Simulation summary

formula & method & remark & harmonic free energy of adsorption at 10 Pa and 200 °C [eV] & harmonic free energy of adsorption at 10 Pa and 300 °C [eV] & harmonic free energy of adsorption at 10 Pa and 400 °C [eV] \\
\hline
CH₃/Cu(111) adsorption system & r²SCAN+rVV10//rev-vdW-DF2 & the same calculation in rev-vdW-DF2 missed its lab check on binding energies & -0.49 & -0.26 & -0.02 \\